Computed values

PdNiSi2 [Pmn21], (100) surface, 5.1 Å film; PBEsol; D(E) averaged from about 0.2 eV below to about 0.2 eV above EF 0.386 states/eV per atom
fcc In; PBE; D(E) averaged from about 0.2 eV below to about 0.2 eV above EF 0.438 states/eV per atom; ⟨vF⟩ 14.54 10⁵ m/s
rock-salt HfN [Fm-3m]; PW91; D(E) averaged from about 0.2 eV below to about 0.2 eV above EF 0.312 states/eV per atom; ⟨vF⟩ 10.64 10⁵ m/s
RuCo5Ni [Cm], (010) surface, 6.3 Å film; PBE; D(E) averaged from about 0.2 eV below to about 0.2 eV above EF 1.486 states/eV per atom; spin polarisation near the Fermi level -38.59 %; highest spin moment of any atom 1.933 μB
CoPd (001) [C2/m], thickness t = 13.1 Å; BLYP; D(E) averaged from about 0.2 eV below to about 0.2 eV above EF 1.226 states/eV per atom; spin polarisation near the Fermi level -79.92 %; highest spin moment of any atom 1.933 μB
TiTaSi₄ (110) [F222], thickness t = 8.3 Å; r²SCAN+rVV10; D(E) averaged from about 0.2 eV below to about 0.2 eV above EF 0.502 states/eV per atom
FeCoSeTe [Pmm2], freestanding sheet, 1-layer; LDA; D(E) averaged from about 0.2 eV below to about 0.2 eV above EF 0.522 states/eV per atom
ordered In₀.₅Ga₀.₅Sb (010) [Cm], thickness t = 11.4 Å; PBE+D4 (remark: doubtful); D(E) averaged from about 0.2 eV below to about 0.2 eV above EF 0.423 states/eV per atom
AgTiGe, (10-10) film, about 12 Å thick (on the ordered crystal's own axes), with Zn for the outermost Ag; PBE; D(E) averaged from about 0.2 eV below to about 0.2 eV above EF 0.677 states/eV per atom; spin polarisation near the Fermi level -6.94 %; highest spin moment of any atom 0.415 μB
ordered Ga₀.₅Al₀.₅P₀.₅Sb₀.₅ [R3m]; revPBE (remark: doubtful); D(E) averaged from about 0.2 eV below to about 0.2 eV above EF 0.027 states/eV per atom
LaRhGe₃ (100) [I4mm], thickness t = 8.8 Å; vdW-DF-C09; D(E) averaged from about 0.2 eV below to about 0.2 eV above EF 0.489 states/eV per atom
HfTiN [Pmn2₁]; PBE; D(E) averaged from about 0.2 eV below to about 0.2 eV above EF 0.472 states/eV per atom
PdAu, film with its surfaces parallel to the (112̄0) planes, film thickness ~8 Å, {110}-oriented with respect to the parent cubic axes, Pt in place of the outermost Pd; RPBE; D(E) averaged from about 0.2 eV below to about 0.2 eV above EF 1.054 states/eV per atom
RhCoAl₂ (110) [P4/mmm], thickness t = 6.2 Å; PBE; D(E) averaged from about 0.2 eV below to about 0.2 eV above EF 0.564 states/eV per atom; spin polarisation near the Fermi level -17.90 %; highest spin moment of any atom 0.441 μB
hexagonal TiB₂ (112̄0), thickness t = 6.0 Å; PBEsol; D(E) averaged from about 0.2 eV below to about 0.2 eV above EF 0.452 states/eV per atom
Ni2Au3Al3 [P4mm], (110) surface, 4.6 Å film; PBEsol; D(E) averaged from about 0.2 eV below to about 0.2 eV above EF 0.564 states/eV per atom